## LiGdO₂ in No. 62
DFT (r2SCAN) results
electron mass (along b): 0.86 m_e
electron mass (along c): 1.9 m_e
electron mass (along a): 9.9 m_e

## Pt₄Zn₅Ga₂ in No. 10
DFT (r2SCAN) results
states at the Fermi level: 0.25 per eV per atom